Calculations on the gas-phase dissociative electron attachment e⁻ + TeMe(SiH3) → TeMe⁻ + SiH3 with B2GP-PLYP-D3(BJ)//ωB97X-D3(BJ) (remark: not checked against measurements) yield a thermochemical threshold energy at 0 K of 1.00 eV. With ωB97M-V//ωB97X-D3(BJ), we obtain for the gas-phase dissociative ionization e⁻ + Zr(OMe)4 → Zr(OMe)3⁺ + OCH3 + 2 e⁻ (remark: not checked against measurements) a thermochemical threshold energy at 0 K of 10.69 eV. Calculations on the gas-phase dissociative electron attachment e⁻ + Sn(NMe2)4 → Sn(NMe2)3 + NMe2⁻ with PBE0-D3(BJ)//ωB97X-D3(BJ) (remark: not checked against measurements) yield a thermochemical threshold energy at 0 K of 1.77 eV. With PBE0-D3(BJ)//ωB97X-D3(BJ), we obtain for the gas-phase ion-pair formation e⁻ + triaz → CH3CHNNNCH(CH3)2⁺ + CH3⁻ + e⁻ (parent molecule: the neutral radical of the 1,3-diisopropyltriazenido ligand) (remark: not checked against measurements) a thermochemical threshold energy at 0 K of 9.29 eV. With B2GP-PLYP-D3(BJ)//ωB97X-D3(BJ), we obtain for the gas-phase dissociative electron attachment e⁻ + ScCl3(NCMe) → ScCl3⁻ + MeCN (NCMe: acetonitrile) (remark: not checked against measurements) a thermochemical threshold energy at 0 K of -0.32 eV. With PBE0-D3(BJ)//ωB97X-D3(BJ), we obtain for the gas-phase dissociative electron attachment e⁻ + SnCl2(OH)2 → SnCl(OH)2⁻ + Cl (remark: not checked against measurements) a thermochemical threshold energy at 0 K of 0.27 eV. Calculations on the gas-phase dissociative electron attachment e⁻ + Ti(CF3)(OMe)3 → Ti(OMe)3⁻ + CF3 with PBE0-D3(BJ)//ωB97X-D3(BJ) (remark: not checked against measurements) yield a thermochemical threshold energy at 0 K of 2.56 eV. With CCSD(T)//ωB97X-D3(BJ), we obtain for the gas-phase dissociative ionization e⁻ + BH2Br → BHBr⁺ + H + 2 e⁻ (remark: not checked against measurements) a thermochemical threshold energy at 0 K of 11.86 eV. With PBE0-D3(BJ)//ωB97X-D3(BJ), we obtain for the ZrFCl + F⁺ + 2e⁻ channel in the electron ionization of gas-phase ZrF₂Cl (remark: not checked against measurements) a thermochemical threshold energy at 0 K of 24.17 eV. With r2SCAN-D4//ωB97X-D3(BJ), we obtain for dissociative electron attachment to gas-phase IrClBr yielding IrCl⁻ + Br (remark: not checked against measurements; a ground state's spin is unsure) a thermochemical threshold energy at 0 K of 1.74 eV. With PBE0-D3(BJ)//ωB97X-D3(BJ), we obtain for the gas-phase dissociative electron attachment e⁻ + Nb(OEt)3 → Nb(OEt)2⁻ + OEt (remark: not checked against measurements; a structure keeps a stray imaginary mode) a thermochemical threshold energy at 0 K of 3.49 eV. With ωB97M-V//ωB97X-D3(BJ), we obtain for e + InH(NH₂) → NH₂ + InH+ + 2e (dissociative ionization, gas phase) (remark: not checked against measurements) a thermochemical threshold energy at 0 K of 9.68 eV. Calculations on the gas-phase dissociative electron attachment e⁻ + SnCl3(NEt2) → SnCl2(NEt2)⁻ + Cl with B2GP-PLYP-D3(BJ)//ωB97X-D3(BJ) (remark: not checked against measurements) yield a thermochemical threshold energy at 0 K of 0.19 eV. Calculations on the gas-phase dissociative electron attachment e⁻ + Ta(NtBu)F3 → TaF3⁻ + NtBu with B2GP-PLYP-D3(BJ)//ωB97X-D3(BJ) (remark: not checked against measurements) yield a thermochemical threshold energy at 0 K of 5.42 eV. Calculations on the gas-phase dissociative ionization e⁻ + RhH2F → RhH2 + F⁺ + 2 e⁻ with CCSD(T)//ωB97X-D3(BJ) (remark: not checked against measurements; a species has a lower, rearranged form) yield a thermochemical threshold energy at 0 K of 21.01 eV. With ωB97M-V//ωB97X-D3(BJ), we obtain for the gas-phase dissociative electron attachment e⁻ + Mo(iPrCp)2H → Mo(iPrCp)H⁻ + iPrCp (remark: not checked against measurements; a ground state's spin is unsure) a thermochemical threshold energy at 0 K of 4.19 eV. Calculations on the gas-phase dissociative electron attachment e⁻ + InH(OiPr) → InH⁻ + OiPr with r2SCAN-D4//ωB97X-D3(BJ) (remark: not checked against measurements) yield a thermochemical threshold energy at 0 K of 1.53 eV. Calculations on e + Ir(C₂H₄)₂ → C₂H₄ + Ir(C₂H₄)+ + 2e (dissociative ionization, gas phase) with CCSD(T)//ωB97X-D3(BJ) (remark: not checked against measurements) yield a thermochemical threshold energy at 0 K of 9.83 eV. Calculations on the gas-phase ion-pair formation e⁻ + SeOCl → SeCl⁺ + O⁻ + e⁻ with ωB97M-V//ωB97X-D3(BJ) (remark: not checked against measurements) yield a thermochemical threshold energy at 0 K of 11.70 eV. Calculations on the gas-phase ion-pair formation e⁻ + BCl(NEt2) → BCl⁻ + NEt2⁺ (rearranged) + e⁻ with PBE0-D3(BJ)//ωB97X-D3(BJ) (remark: not checked against measurements) yield a thermochemical threshold energy at 0 K of 8.89 eV. With PBE0-D3(BJ)//ωB97X-D3(BJ), we obtain for H-atom loss on electron ionization of gaseous GeHF₃ (products: GeF₃⁺ + H + 2 e⁻) (remark: not checked against measurements) a thermochemical threshold energy at 0 K of 13.62 eV. With r2SCAN-D4//ωB97X-D3(BJ), we obtain for the gas-phase dissociative electron attachment e⁻ + SiCl4(PMe3) → SiCl3(PMe3)⁻ (as loosely held pieces) + Cl (remark: not checked against measurements) a thermochemical threshold energy at 0 K of 1.77 eV. Calculations on the gas-phase ion-pair formation e⁻ + SiH3(iPr) → SiH3⁻ + iPr⁺ + e⁻ with PBE0-D3(BJ)//ωB97X-D3(BJ) (remark: not checked against measurements) yield a thermochemical threshold energy at 0 K of 9.30 eV. Calculations on the gas-phase ion-pair formation e⁻ + GaEtCl → GaCl⁻ + C2H5⁺ + e⁻ with CCSD(T)//ωB97X-D3(BJ) (remark: not checked against measurements) yield a thermochemical threshold energy at 0 K of 8.57 eV. Calculations on the gas-phase dissociative electron attachment e⁻ + CrMe2 → CrMe⁻ + CH3 with ωB97M-V//ωB97X-D3(BJ) (remark: not checked against measurements) yield a thermochemical threshold energy at 0 K of 1.54 eV. With CCSD(T)//ωB97X-D3(BJ), we obtain for the gas-phase dissociative ionization e⁻ + FeBr(CO)2 → Fe(CO)2 + Br⁺ + 2 e⁻ (remark: not checked against measurements; a ground state's spin is unsure; spin-contaminated) a thermochemical threshold energy at 0 K of 15.12 eV. With r2SCAN-D4//ωB97X-D3(BJ), we obtain for dissociative electron attachment to gas-phase NbOF yielding NbF⁻ + O (remark: not checked against measurements; a ground state's spin is unsure) a thermochemical threshold energy at 0 K of 6.85 eV. With r2SCAN-D4//ωB97X-D3(BJ), we obtain for the gas-phase dissociative electron attachment e⁻ + Hf(OMe) → Hf + OCH3⁻ (remark: not checked against measurements; an atom's spin-orbit lowering may be too small) a thermochemical threshold energy at 0 K of 3.73 eV. With CCSD(T)//ωB97X-D3(BJ), we obtain for the gas-phase dissociative ionization e⁻ + MgMe(OH) → MgMe + OH⁺ + 2 e⁻ (remark: not checked against measurements) a thermochemical threshold energy at 0 K of 17.76 eV. With ωB97M-V//ωB97X-D3(BJ), we obtain for the dissociation of an isolated SiF₃(NiPr₂) molecule into SiF₂(NiPr₂) and F⁻ upon capture of a free electron (remark: not checked against measurements) a thermochemical threshold energy at 0 K of 3.71 eV. With PBE0-D3(BJ)//ωB97X-D3(BJ), we obtain for the gas-phase dissociative electron attachment e⁻ + C2Cl4 → CCl2CCl⁻ + Cl (parent molecule: tetrachloroethylene) (remark: not checked against measurements) a thermochemical threshold energy at 0 K of 1.36 eV. Calculations on the gas-phase ion-pair formation e⁻ + Si(tBu)Cl2 → SiCl2⁻ + tBu⁺ + e⁻ with r2SCAN-D4//ωB97X-D3(BJ) (remark: not checked against measurements) yield a thermochemical threshold energy at 0 K of 7.13 eV.